First-principles data

With r2SCAN meta-GGA, we obtain for RuNiLaAs₂ (P4/nmm) a ħω_p of 3.59 eV, an RMS Fermi velocity of 3.53 ×10⁵ m/s, a resistivity–mean free path product (ρλ) of 16.0 ×10⁻¹⁶ Ω m², a minimum plasma frequency of 2.77 eV, a plasma frequency along the direction where it is highest of 3.94 eV and a product of resistivity and electron mean free path along the most favourable axis of 13.9 ×10⁻¹⁶ Ω m². Calculations on PdBa₃As₂ (Pnma) with r²SCAN with spin–orbit coupling yield a VB spin splitting of 0.00 meV, a valence-band spin-splitting strength α_v of 0.00 eV Å, a CB spin splitting of 0.00 meV and a conduction band spin splitting parameter α_c of 0.00 eV Å. Calculations on Ca₄PI₅ (C2/m) with r²SCAN+rVV10 yield a convex hull distance ΔE_hull of 9 meV/atom, a cohesive energy of the solid of 3.74 eV atom⁻¹, a crystal density of 3.91 g/cm3 and a formation energy with SOC of -1.761 eV atom⁻¹. Calculations on InRu₃V₂ (P4/mmm) with r2SCAN meta-GGA yield a magnetisation μ_0M of 0.10 T and an electron spin polarisation at ε_F of 51 %.